* the reaction acac* → CH3C(O)CHC(CH2)O* + H* on Al/Sc-terminated Al3Sc(111), acac: acetylacetonate: rev-vdW-DF2 (remark: this method missed its lab check) activation barrier from the adsorbed reactant 0.77 eV